Crystal & Case & Method & Remark & Result \\
\hline
Si-terminated NbSi2(10-12) with one Si atom in the surface plane replaced by P & - & RPBE on rescaled rev-vdW-DF2 geometries & the same calculation in rev-vdW-DF2 missed its lab check on pure metals & substitution energy (P taken from gaseous PH3 minus 3/2 H2, Si returned to solid Si) -0.77 eV; segregation energy (from the like site 4.1 Å deep, negative if this site is favored) -0.75 eV \\
Mg in place of one Al atom 1.1 Å below the Al-terminated Al3Ti(110) surface & - & r2SCAN+rVV10 on rescaled rev-vdW-DF2 geometries & the same calculation in rev-vdW-DF2 missed its lab check on pure metals & substitution energy (Mg taken from solid Mg, Al returned to solid Al) 1.02 eV; segregation energy (from the like site 4.0 Å deep, negative if this site is favored) -0.10 eV \\
W substituted at the Ta position in non-crystalline Ta75Si25 & unweighted average over sites & r²SCAN & not checked against measurements; a learned potential made the glass & substitution energy (against bulk W and bulk Ta) 0.11 eV \\
Al-terminated NiAl(100) with one Ni atom 4.3 Å below the surface replaced by C & C moves off-site on relaxation & BEEF-vdW on rescaled rev-vdW-DF2 geometries & the same calculation in rev-vdW-DF2 missed its lab check on pure metals; the clean slab may be magnetic; run without spin, though it may be magnetic & substitution energy (C taken from gaseous CH4 minus 2 H2, Ni returned to ferromagnetic solid Ni) 4.72 eV \\
Si-terminated CoSi2(111) with one Co atom 3.8 Å below the surface replaced by I & - & r2SCAN+rVV10 on rescaled rev-vdW-DF2 geometries & the same calculation in rev-vdW-DF2 missed its lab check on pure metals; the thin clean slab is slightly more stable with its upper planes slid & substitution energy (I taken from gaseous HI minus ½ H2, Co returned to ferromagnetic solid Co) 4.86 eV \\
Ge in place of one W atom 4.4 Å below the W(110) surface & - & BEEF-vdW on rescaled rev-vdW-DF2 geometries & the same calculation in rev-vdW-DF2 missed its lab check on pure metals & substitution energy (Ge taken from solid Ge, W returned to solid W) 1.22 eV \\
Br_Ir defect 2.3 Å beneath the Al/Ir-terminated (110) surface of IrAl & - & RPBE on rescaled rev-vdW-DF2 geometries & the same calculation in rev-vdW-DF2 missed its lab check on pure metals & substitution energy (Br taken from gaseous HBr minus ½ H2, Ir returned to solid Ir) 5.26 eV; segregation energy (from the like site 4.4 Å deep, negative if this site is favored) -1.19 eV \\
Ru/Si-terminated RuSi(110) (CsCl structure) with one Si atom at a depth of 2.1 Å replaced by Ge & - & r2SCAN+rVV10 on rescaled rev-vdW-DF2 geometries & the same calculation in rev-vdW-DF2 missed its lab check on pure metals & substitution energy (Ge taken from solid Ge, Si returned to solid Si) 1.07 eV; segregation energy (from the like site 4.2 Å deep, negative if this site is favored) 0.07 eV \\
Al(111) with one Al atom 2.4 Å below the surface replaced by Mn & - & RPBE on rescaled rev-vdW-DF2 geometries & the same calculation in rev-vdW-DF2 missed its lab check on pure metals & substitution energy (Mn taken from a free Mn atom, Al returned to solid Al) -3.55 eV; segregation energy (from the like site 4.7 Å deep, negative if this site is favored) 0.14 eV \\
W_Si defect 5.0 Å beneath the Ni/Si-terminated (010) surface of NiSi & b < a < c setting & r2SCAN+rVV10 on rescaled rev-vdW-DF2 geometries & the same calculation in rev-vdW-DF2 missed its lab check on pure metals & substitution energy (W taken from solid W, Si returned to solid Si) 3.42 eV \\
Al-terminated Al3Ta(110) slab with Ni substituted at one Al site 5.3 Å below the surface & - & r2SCAN+rVV10 on rescaled rev-vdW-DF2 geometries & the same calculation in rev-vdW-DF2 missed its lab check on pure metals & substitution energy (Ni taken from ferromagnetic solid Ni, Al returned to solid Al) 0.42 eV \\
Pt(111) with one Pt atom 2.3 Å below the surface replaced by Hf & - & r2SCAN+rVV10 on rescaled rev-vdW-DF2 geometries & the same calculation in rev-vdW-DF2 missed its lab check on pure metals & substitution energy (Hf taken from solid Hf, Pt returned to solid Pt) -5.37 eV; segregation energy (from the like site 4.6 Å deep, negative if this site is favored) -0.45 eV \\
Ru in place of one Si atom in the top plane of the Mo/Si-terminated tetragonal MoSi2(110) surface & - & BEEF-vdW on rescaled rev-vdW-DF2 geometries & the same calculation in rev-vdW-DF2 missed its lab check on pure metals & substitution energy (Ru taken from solid Ru, Si returned to solid Si) 0.10 eV; segregation energy (from the like site 4.5 Å deep, negative if this site is favored) -3.03 eV \\
W in place of one Si atom 0.3 Å below the Si-terminated C49-TiSi2(021) surface & axes a < c < b & r2SCAN+rVV10 on rescaled rev-vdW-DF2 geometries & the same calculation in rev-vdW-DF2 missed its lab check on pure metals; the real surface would probably be partly covered by its own adatoms & substitution energy (W taken from solid W, Si returned to solid Si) 2.72 eV; segregation energy (from the like site 5.1 Å deep, negative if this site is favored) -0.01 eV \\
F in place of one Ir atom 2.2 Å below the Ir(111) surface & - & BEEF-vdW on rescaled rev-vdW-DF2 geometries & the same calculation in rev-vdW-DF2 missed its lab check on pure metals & substitution energy (F taken from gaseous HF minus ½ H2, Ir returned to solid Ir) 4.07 eV; segregation energy (from the like site 4.4 Å deep, negative if this site is favored) -0.44 eV \\
Ru(0001) with one Ru atom 2.1 Å below the surface replaced by Mg & - & BEEF-vdW on rescaled rev-vdW-DF2 geometries & the same calculation in rev-vdW-DF2 missed its lab check on pure metals & substitution energy (Mg taken from solid Mg, Ru returned to solid Ru) 0.43 eV; segregation energy (from the like site 4.2 Å deep, negative if this site is favored) -0.14 eV \\